Computed values

r²SCAN on HSE06 geometries gives an oxygen monovacancy neighboring an aluminum monovacancy in θ-alumina (C2/m) (charge -2, spin 1/2, on the Al site with 4 O at a mean 1.77 Å and the O site with 3 Al at a mean 1.83 Å, about Cs symmetry, nucleus: Al with 4 O at 1.75 to 1.81 Å, 3.29 Å from the atom with the most spin) (remark: the isotropic part lacks core polarization) an isotropic ²⁷Al hyperfine coupling a of 26.3 MHz and an axial ²⁷Al hyperfine coupling b (A∥ = a + 2b) of 1.44 MHz.
DD-PBE0 on HSE06 geometries gives a silicon self-interstitial in beta-silicon nitride (charge +3, spin 1/2, about Cs symmetry, nucleus: N with 4 Si at 1.77 to 1.93 Å, 1.93 Å from the atom with the most spin, mean of 2 alike) an isotropic ¹⁴N hyperfine coupling a of 3.30 MHz, an axial ¹⁴N hyperfine coupling b (A∥ = a + 2b) of 1.35 MHz, a quadrupole coupling eQVzz/h of ¹⁴N of 0.74 MHz and a net spin on the atom (in its Voronoi cell) of 0.024 electrons.
transition-state theory on ωB97M-V//PBE0-D3(BJ) predicts that the gas-phase reaction Si(tBu)Cl3 → SiHCl3 + Me2C=CH2 (remark: not checked against measurements) has a log10 of the high-pressure rate constant in s⁻¹ (200 °C) of -24.4, a log10 of the high-pressure rate constant in s⁻¹ (300 °C) of -17.8 and a log10 of the high-pressure rate constant in s⁻¹ (400 °C) of -13.2.
rev-vdW-DF2 predicts that an ordered monolayer of the carboxylic acid C7H6O2 (R-COOH → RCOO* + H*, R = phenyl, H* on a surface anion) on pristine anatase TiO2(101) (3.45 molecules per nm², 2 per cell) (remark: this kind of calculation missed its lab check; such tilts were far too large) has a mean tilt of the tails from the surface normal of 38.5 degrees.
r²SCAN on HSE06 geometries gives substitutional chromium on the hafnium site in monoclinic hafnium oxide (P2_1/c) (charge -2, spin 2, about C1 symmetry, nucleus: O with 2 Hf at 1.99 to 2.07 Å and 1 Cr at 2.00 Å, 2.0 Å from the atom with the most spin) a net spin on the atom (in its Voronoi cell) of 0.028 electrons.
r²SCAN with semicore states predicts that an O atom (bonded to 4 Ga at 1.87 to 2.32 Å) in amorphous Ga2O3 (defect-free, quenched sample 4) (remark: such values missed their lab check; a learned potential made the glass) has a quadrupole coupling C_Q of ¹⁷O of 3.71 MHz.
r²SCAN+rVV10 gives one He atom in fluorosilicate glass (SiOF) with 7% F (modelled as Si36F8O68) (at one cell's bottleneck, in a ring of 8 Si and 8 O atoms, centred 2.41 Å from the nearest atom of the undisturbed glass, closest contact He to O 2.52 Å, at the transition state) (remark: the glass is a bond-switching model) a harmonic wavenumber of the guest with the glass held still (highest mode) of 340 cm-1 and a harmonic wavenumber of the guest with the glass held still (2nd highest mode) of 140 cm-1.
r²SCAN predicts that an In atom (bonded to 5 O; 2.12 Å from the defect) at an O vacancy (charge +2; the missing O was bonded to 2 In and 1 Zn; nearest metals In at 2.0 Å, In at 2.1 Å, Zn at 2.3 Å, Ga at 3.1 Å and Zn at 3.2 Å) in amorphous InGaZnO4 of low density (5.24 g/cm³) (remark: not checked against measurements; a learned potential made the glass; includes a lasting rearrangement of the glass; without the cell's charged background, about 0.2 eV higher per unit of positive charge; with the core hole its sign may differ) has an initial-state In 1s binding-energy shift (relative to its element's mean in the defect-free film) of 0.09 eV and an initial-state In 1s binding-energy shift (relative to the same atom without the defect) of 0.33 eV.
r²SCAN+rVV10 predicts that tetragonal (P42/nmc) ZrO2 with Ge on 6.25% of the cation sites (clamped to the polar phase's (001) plane at -1% biaxial strain, in its own lowest orientation, one quasi-random Zr30Ge2O64 cell) has an effective coordination number of Ge of 4.0, a mean bond length of Ge of 1.795 Å, an effective coordination number of Zr of 6.5, a mean bond length of Zr of 2.137 Å, an effective coordination number of O of 3.0 and a mean bond length of O of 2.098 Å.
r²SCAN gives diffusion of interstitial hafnium in wurtzite zinc oxide (path: the lowest for long-range travel within one plane, charge +4) (remark: it may have changed its form; not checked against measurements) a migration barrier at -2% biaxial strain in the (001) plane of 1.676 eV.
scalar-relativistic r²SCAN gives an isolated pair of neutral N and Tc atoms (lowest electronic state found, classical scattering by the repulsive part of the potential, N striking Tc at rest, by laboratory energy) (remark: not checked against measurements) a nuclear stopping cross section (at 114 eV) of 59.7 eV Å², a nuclear stopping cross section (at 343 eV) of 113 eV Å², a nuclear stopping cross section (at 1143 eV) of 186 eV Å² and a nuclear stopping cross section (at 3429 eV) of 249 eV Å².
HSE06 gives a carbon self-interstitial in C (carbon) (Fd-3m) (charge +1, spin 1/2, about D2 symmetry, nucleus: C with 4 C at 1.49 to 1.55 Å, 2.23 Å from the atom with the most spin, mean of 4 alike) an isotropic ¹³C hyperfine coupling a of 26.1 MHz, an axial ¹³C hyperfine coupling b (A∥ = a + 2b) of 4.13 MHz, a net spin on the atom (in its Voronoi cell) of 0.031 electrons, a net s spin on the atom (in its PAW sphere) of 0.004 electrons and a net p spin on the atom (in its PAW sphere) of 0.019 electrons.
LDA on rescaled PBEsol geometries predicts that the step along [010] on the Al-terminated (100) surface of NiAl (nickel monoaluminide) (Pm-3m) (unreconstructed, one layer high, from the vicinal (301) surface with terraces 8.6 Å wide, second lowest-energy edge termination in PBEsol at midway chemical potentials, whose least coordinated atom is Al with 6 neighbours, with 0.5 more Al atoms per period than the crystal and its terraces would have) (remark: such dipoles came out smaller than the few measured ones) has a step dipole moment per period (positive if it lowers the work function) of -0.114 D.
RPBE//rev-vdW-DF2 predicts that cyclo[CH(SiH)CHCHCHCH] adsorbed on Ni/Si-terminated NiSi(010) (axes b < a < c) (remark: the same calculation in rev-vdW-DF2 missed its lab check) has a formation energy (against SiH4(g), CH4(g) and H2(g)) of 5.60 eV.
PBEsol on rescaled r²SCAN geometries gives He trapped at a vacancy in Cu (Fm-3m) (remark: not checked against measurements) a log10 of the vacancies per host atom needed to trap half of the He (100 °C) of -35.4, a log10 of the vacancies per host atom needed to trap half of the He (400 °C) of -19.5 and a log10 of the vacancies per host atom needed to trap half of the He (800 °C) of -12.1.
ωB97M-V//ωB97X-D3(BJ) predicts that gaseous Sb(OEt)3 (name: triethoxoantimony) (remark: not checked against measurements) has a vertical ionization energy of 9.47 eV, an adiabatic ionization energy (the cation is rearranged) of 8.40 eV, an adiabatic electron affinity of 0.27 eV and an anion vertical detachment energy of 2.21 eV.
r²SCAN+rVV10 on rescaled rev-vdW-DF2 geometries gives the TaSi2(10-12) slab with one C atom substituted at the Ta site 1.2 Å below its Si-terminated surface (C relaxes off the site) (remark: the same calculation in rev-vdW-DF2 missed its lab check on pure metals; metastable, as the impurity lies lower away from the site) a substitution energy (C taken from gaseous CH4 minus 2 H2, Ta returned to solid Ta) of 5.08 eV.
DD-PBE0 on HSE06 geometries gives substitutional boron on the carbon site in 3C-silicon carbide (3C polytype, charge +1, spin 1, about C3v symmetry, nucleus: Si with 4 C at 1.88 to 1.89 Å, 3.64 Å from the atom with the most spin, mean of 3 alike) (remark: the ground state is unsure) a net spin on the atom (in its Voronoi cell) of -0.001 electrons.
RPBE//rev-vdW-DF2 predicts that O2* on Ru(0001) at an acac precoverage of 2.5 nm⁻² (1.59 nm² cell, acac: acetylacetonate) (remark: the same calculation in rev-vdW-DF2 missed its lab check on clean surfaces; an adsorbed state may be short-lived) has an adsorption energy (negative if bound) of -1.49 eV.
r²SCAN+rVV10 gives a freestanding ZrO2 membrane with (110) faces and 8 cation layers, derived from the monoclinic P21/c polymorph (with 3 × (O replaced by NH) on each face per 39 Å² cell) (remark: not checked against measurements) a spacing between cation layers 1 and 2 (counted from the surface, mean of both faces) of 1.369 Å, a spacing between cation layers 2 and 3 (counted from the surface, mean of both faces) of 2.162 Å, a spacing between cation layers 3 and 4 (counted from the surface, mean of both faces) of 1.483 Å and a spacing between cation layers 4 and 5 (counted from the surface, mean of both faces) of 2.151 Å.
ωB97M-V/C-PCM//B3LYP-D4 predicts that H2SO4-mediated Si–N bond cleavage in the Si(NH2)2F-NHSiH3 cluster model of SiN_x in water (3 further explicit waters, etchant at 1 mol/L, its parts already together, associative path) (remark: this method missed its lab check) has a Gibbs energy of the fourth intermediate relative to the separated reactants (adduct, 25 °C) of -71.2 kJ/mol, a Gibbs energy of the fifth intermediate relative to the separated reactants (adduct, 25 °C) of -94.3 kJ/mol, a Gibbs energy of the sixth transition state relative to the separated reactants (3 H transfers, 25 °C) of -47.0 kJ/mol, a Gibbs energy of the sixth intermediate relative to the separated reactants (adduct, 25 °C) of -127.9 kJ/mol, a Gibbs energy of the seventh transition state relative to the separated reactants (Si-N breaks, 25 °C) of -92.2 kJ/mol and a Gibbs energy of the product complex relative to the separated reactants (25 °C) of -113.9 kJ/mol.
LAK + Landauer transport gives Cu solute at the Ir Σ5(210)[001] STGB (fcc) (substituting for Ir, 6.05 solute atoms per nm²) (remark: the same calculation in r2SCAN missed its lab check on pure metals' clean boundaries; may not be converged) a specific resistance added to the clean boundary's of 0.571 fΩ m², a specific resistance of 1.06 fΩ m², a mean electron reflection probability of 68.1 % and a Landauer conductance per area of 0.6451 ×10¹⁵ S/m².
HISS predicts that a vacant O site near the boundary between a nitrided SiO2 film and the polar faces of the 4H polytype of SiC (4.3 Å into the amorphous SiO2 from interface 2, the C face, (000-1), of 4H-SiC against nitrided SiO2, at a site bonded to 2 Si) (remark: one site in one model; a metastable level in HSE06; not converged with the cell's size; the same calculation in HSE06 missed its lab check) has a transition level above valence band of 4H-SiC (+2/+1) of 1.21 eV.
r²SCAN+rVV10 gives SiH3(NMe2) adsorbed on dried amorphous SiO2, with strained, exposed Si and 1.4 free OH per nm² (coverage 0.69 per nm², intact) (remark: one small patch, and a learned potential made the glass; the surface is metastable, as it has a lower form; at best metastable, as a reacted form is lower in r2SCAN+rVV10) a net Bader charge on the adsorbate of 0.06 e and a vacuum level shift on adsorption of -0.89 eV.
optB88-vdW//rev-vdW-DF2 gives the reaction Rh(chd)* → Rh(cyclo[CH2CHCHCHCHCH])* + H* on Rh(211) (chd: 1,3-cyclohexadiene) (remark: the same calculation in rev-vdW-DF2 missed its lab check) an activation barrier from the adsorbed reactant of 0.41 eV.
binary-encounter-Bethe (BEB) theory on Hartree-Fock orbitals with an ωB97M-V threshold predicts that gaseous AlMeBr (name: bromo(methyl)aluminium) (remark: not checked against measurements) has a total electron-impact ionization cross section at 8 eV of 0.0708 Å², a total electron-impact ionization cross section at 10 eV of 0.469 Å², a total electron-impact ionization cross section at 12 eV of 1.03 Å², a total electron-impact ionization cross section at 15 eV of 2.57 Å², a total electron-impact ionization cross section at 20 eV of 5.30 Å² and a total electron-impact ionization cross section at 30 eV of 8.39 Å².
PW6B95-D3(BJ)//ωB97X-D3(BJ) predicts that the gas-phase protolysis ScCp3 + HI → ScCp2I + CpH (remark: the same calculation in ωB97M-V missed its lab check on transition metals' reaction enthalpies) has a reaction enthalpy at 298 K of -84.1 kJ/mol.
optB88-vdW//rev-vdW-DF2 predicts that Mo(CO)5 adsorbed on Si-terminated hexagonal MoSi2(10-11) (remark: the same calculation in rev-vdW-DF2 missed its lab check; the surface itself rearranges) has a formation energy (against Mo(s), CH4(g), H2O(g) and H2(g)) of 7.48 eV.
HSE06 predicts that substitutional nitrogen on the germanium site in GeSi3 (P-4m2) (an ordered alloy) (remark: this method missed its lab check) has a highest stable charge of 1 e and a lowest stable charge of -1 e.
r²SCAN+rVV10 gives single Co atom on a freestanding hexagonal-phase SiO2 bilayer, pristine (where it lands) (remark: this method missed its lab check) a distance from the sheet's mid-plane of 0.68 Å.
r²SCAN+rVV10 gives the reaction Hf(OtBu)4 → Hf(OtBu)3* + OtBu* (with further changes of bonds; Hf(OtBu)4 = tetrakis(tert-butoxo)hafnium) on Cu2O(100) with 5.6 bridging OH per nm² (a model of copper's native oxide) (1.43 nm² cell) (remark: not checked against measurements; other bonds change too) a reaction energy (from the separated reactants to the adsorbed products, with the surface annealed) of -1.49 eV.
scalar-relativistic Hartree-Fock predicts that a free pair of neutral oxygen and mercury atoms (lowest electronic state found, relative to the separate atoms) (remark: not checked against measurements) has an interaction energy (0.5 Å apart) of 991.1 eV, an interaction energy (0.6 Å apart) of 545.9 eV, an interaction energy (0.7 Å apart) of 313.1 eV, an interaction energy (0.8 Å apart) of 187.1 eV, an interaction energy (0.9 Å apart) of 114.9 eV and an interaction energy (1 Å apart) of 71.36 eV.